Computed values

Formula & Method & Remark & Thermochemical threshold at 0 K [eV] \\
\hline
gas-phase dissociative electron attachment e⁻ + Se(NH2)(NEtMe) → Se(NH2)⁻ + NEtMe & CCSD(T)//ωB97X-D3(BJ) & not checked against measurements & 0.61 \\